DFT results

- ZrSeTe [P3m1]: WC density of states within about 0.2 eV of the Fermi energy 0.265 states/eV per atom, Fermi velocity averaged over the Fermi surface 4.274 10⁵ m/s
- TiCrH [Amm2]: PW91 density of states within about 0.2 eV of the Fermi energy 0.762 states/eV per atom, Fermi velocity averaged over the Fermi surface 3.506 10⁵ m/s
- HfTaSe<sub>4</sub> [P2/m], freestanding sheet, 3 layers: optB88-vdW density of states within about 0.2 eV of the Fermi energy 0.382 states/eV per atom
- molybdenum [Im-3m], (110)-oriented surface, 8.9 Å film: DFT (PBEsol) density of states within about 0.2 eV of the Fermi energy 0.972 states/eV per atom
- fcc cobalt metal, (111)-oriented surface, 10.2 Å film: DFT (PBE) density of states within about 0.2 eV of the Fermi energy 1.135 states/eV per atom, spin polarization ratio near the Fermi energy -73.77 %, largest local spin magnetic moment μ<sub>spin</sub> 1.765 μB
- MnP-type platinum monogermanide, (100)-oriented surface, 5.7 Å film: DFT (PBEsol) density of states within about 0.2 eV of the Fermi energy 0.582 states/eV per atom
- Ag<sub>2</sub>NiSn [Pmn2<sub>1</sub>], (100)-oriented surface, 9.1 Å film: r2SCAN meta-GGA density of states within about 0.2 eV of the Fermi energy 0.499 states/eV per atom
- anatase iridium(IV) oxide, (110)-oriented surface, 8.2 Å film: DFT-LDA density of states within about 0.2 eV of the Fermi energy 0.634 states/eV per atom
- ordered Hf<sub>0.25</sub>Ti<sub>0.75</sub>N [P4/mmm], (110)-oriented surface, 8.7 Å film: DFT (PBE) density of states within about 0.2 eV of the Fermi energy 0.506 states/eV per atom
- CaPd<sub>2</sub>As<sub>2</sub> [I4/mmm], (100)-oriented surface, 8.6 Å film: r2SCAN meta-GGA (remark: doubtful) density of states within about 0.2 eV of the Fermi energy 0.407 states/eV per atom
- VNbS<sub>4</sub> [Cmmm], (100)-oriented surface, 8.2 Å film: DFT (PBE) density of states within about 0.2 eV of the Fermi energy 0.891 states/eV per atom
- YCu [Pm-3m]: DFT (PBEsol) density of states within about 0.2 eV of the Fermi energy 0.567 states/eV per atom, Fermi velocity averaged over the Fermi surface 5.972 10⁵ m/s
- L12 Ni3Fe [Pm-3m], (111) surface, 8.1 Å film: DFT (PBEsol) density of states within about 0.2 eV of the Fermi energy 0.850 states/eV per atom, largest local spin magnetic moment μ<sub>spin</sub> 2.900 μB
- Ni2GeSi [Pmn21], (100) surface, 6.8 Å film: DFT (PBE) density of states within about 0.2 eV of the Fermi energy 0.451 states/eV per atom
- PtNi<sub>2</sub>CuAl<sub>6</sub> [P3m1], (11-20)-oriented surface, 8.2 Å film: DFT (PBEsol) density of states within about 0.2 eV of the Fermi energy 0.394 states/eV per atom
- IrSi2, (111) film, about 10 Å thick, with Al for the outermost Si: r2SCAN meta-GGA density of states within about 0.2 eV of the Fermi energy 0.380 states/eV per atom
- HfSn<sub>2</sub>, (0001) thin film, about 13 Å thick, with Sb for the outermost Sn: vdW-DF-C09 density of states within about 0.2 eV of the Fermi energy 0.688 states/eV per atom
- cupric selenide [P4/nmm], freestanding sheet, 4 layers: PBE+D3(BJ) density of states within about 0.2 eV of the Fermi energy 0.682 states/eV per atom
- NbSnS3Se [Cm], sheet, 2 layers: r2SCAN+D3(BJ) density of states within about 0.2 eV of the Fermi energy 0.169 states/eV per atom
- MoIr3 [Pm-3m]: LDA (VWN) density of states within about 0.2 eV of the Fermi energy 0.784 states/eV per atom, Fermi velocity averaged over the Fermi surface 4.688 10⁵ m/s
- Zr<sub>2</sub>NbN<sub>3</sub> [P-3m1], (10-10)-oriented surface, 8.3 Å film: DFT (PBEsol) density of states within about 0.2 eV of the Fermi energy 0.558 states/eV per atom
- MgAl, (11-20) thin film, about 9 Å thick ({110} on the underlying cubic axes): DFT (PBE) density of states within about 0.2 eV of the Fermi energy 0.413 states/eV per atom
- millerite (nickel sulphide) [R3m], (11-20)-oriented surface, 14.1 Å film: DFT (PBEsol) density of states within about 0.2 eV of the Fermi energy 0.424 states/eV per atom
- TaWN<sub>2</sub> [P-6m2], (11-20)-oriented surface, 4.4 Å film: DFT-LDA density of states within about 0.2 eV of the Fermi energy 0.815 states/eV per atom